Computed values

trigonal Nb4W2Mo3 (space group P-3m1) by HSE06 hybrid DFT → calculated electronic band gap 0.00 eV
tetragonal YMnCuSb2 (space group I-4m2) by r2SCAN meta-GGA (remark: not the ground state) → calculated electronic band gap 0.00 eV
hexagonal Fe4PtNi (space group P6/mmm), (0001) biaxial strain, ε = -2% by PBEsol+DMFT → calculated electronic band gap 0.00 eV
catangasite (Ca3Ga3Si2TaO14) by SCAN+rVV10 → calculated electronic band gap 4.62 eV
monoclinic Y2GdScS6 (space group C2/m) by DFT (PBEsol) → calculated electronic band gap 0.56 eV
hexagonal RbHgNO3Cl2 (space group P6_3/mmc) by CAM-B3LYP → calculated electronic band gap 8.25 eV
fluorite-type silica by DD-PBE0 → calculated electronic band gap 4.39 eV [measured: SiO2 (quartz, P3121): band gap = 9.0 eV (approximate)]
trigonal LaIrSbO6 (space group P312), (0001) plane strained biaxially by -4.5%, remaining dimensions unchanged by r2SCAN meta-GGA → calculated electronic band gap 0.00 eV